## monoclinic HfO2 (P2_1/c, #14), Sr substituting for Hf complexed with Ta substituting for Hf, charge -2, spin 1/2, about C1 symmetry, nucleus: Hf with 7 O at 2.05 to 2.23 Å, 3.4 Å from the atom with the most spin
DD-PBE0 on HSE06 geometries results
∫(ρ↑ − ρ↓) dV over the atom's Voronoi cell: 0.008 electrons

## 4H-SiC (P63mc), Mo on Si's site, 4H polytype, charge +1, spin 1/2, on the quasi-cubic site of Si, about Cs symmetry, nucleus: Si with 4 C at 1.88 to 1.90 Å, 3.18 Å from the atom with the most spin, mean of 6 alike
PBEsol on HSE06 geometries results
remark: a mean over unlike nuclei or directions
∫(ρ↑ − ρ↓) dV over the atom's Voronoi cell: 0.017 electrons

## HfZrO4 (Pc, #7), Al substituting for Hf complexed with Ti substituting for Hf, polar orthorhombic phase, Hf and Zr in alternate (001) planes, charge -2, spin 1/2, about C1 symmetry, nucleus: O with 2 Zr at 2.09 to 2.22 Å, 1 Al at 2.10 Å and 1 Ti at 2.12 Å, 2.12 Å from the atom with the most spin
r2SCAN on HSE06 geometries results
∫(ρ↑ − ρ↓) dV over the atom's Voronoi cell: 0.017 electrons

## diamond cubic Si (Fd-3m), Au on Si's site next to interstitial Mn, charge +1, spin 3/2, about C3v symmetry, nucleus: Au with 4 Si at 2.34 to 2.50 Å and 1 Mn at 2.57 Å, part of the defect, 2.57 Å from the atom with the most spin
HSE results
remark: may be spin-contaminated; sensitive to the k-mesh
∫(ρ↑ − ρ↓) dV over the atom's Voronoi cell: -0.259 electrons
PAW-sphere s spin population of the atom: 0.005 electrons
p-projected spin magnetization within the atom's PAW sphere: -0.114 electrons
d-orbital spin population in the atom's PAW sphere: -0.072 electrons